Computed values

Calculations on a (010) slab of AlAs₃In₂ (Imm2) (film 12.6 angstroms in thickness) with DFT-PBEsol yield a surface energy of 0.56 J/m2. Calculations on K₂PtSe₂ (C2/m) with DFT-PBEsol (remark: doubtful) yield an electron effective mass of 0.48 m_e. Calculations on Ga substituting for Co (site 3 of 3) in Mn3Co4Pt (P-4m2) (1 in 16) with DFT-PBEsol (remark: doubtful) yield a density of states within about 0.4 eV of the Fermi level of 1.182 states/eV per atom, a spin polarisation near the Fermi level of -31.32 %, a net spin moment of the cell of 5.063 μB and a largest spin moment on one atom of 2.807 μB. With DFT-r2SCAN, we obtain for neutral Zr_Mo (6-fold site) in MoN₂Zr (P31m) (36-atom supercell) a mean outward shift of the defect site's first shell of neighbours of 0.066 Å and a largest shift of a host atom of 0.078 Å. Calculations on a (001) slab of AsBiS₃ (Pnma) (film 19.5 angstroms in thickness) with DFT-HSE06 yield a theoretical smallest direct gap of 1.580 eV. Calculations on the (110) surface of Co3Ni2Si5 (P4/mmm) (3.9 Å film) with DFT-HSE06 (remark: doubtful) yield a work function of 5.15 eV. With DFT-HSE06, we obtain for Na_Mg in AlB2-type B₂Mg (1 out of 8) a density of states within about 0.4 eV of the Fermi level of 0.190 states/eV per atom. Calculations on the (100) surface of Pb2SeTe (P4/nmm) (8.9 Å film) with DFT-PBEsol yield an ionization potential of 4.65 eV. With HISS+SOC, we obtain for MoTa (C2/m) a theoretical band gap of 0.00 eV. Calculations on the (10-10) surface of BaNi2Ge (P63/mmc) (7.1 Å film) with PET-OMat-S (machine-learned potential) yield a surface energy of 1.07 J/m2. With DFT-PBEsol, we obtain for S_Br (3-fold site) in Br₂ClK (Cm) (1 out of 16) a net spin moment of the cell of 1 μB and a largest spin moment on one atom of 0.416 μB. Calculations on S₈V₉ (P1) with DFT-r2SCAN (remark: doubtful: the average over energy may be far from the value at the Fermi level itself, and can even change the other way) yield a density of states within about 0.4 eV of the Fermi level of 0.579 states/eV per atom.